DFT results

Task: estimate the HSE06 result for K on Ba's site in BaSc2Si3O10 [P21/m] (remark: further charges may be stable).
Answer: charge-state transition level (0/-1) referenced to the VBM 0.70 eV and charge-state transition level (0/-1) under the CBM 6.14 eV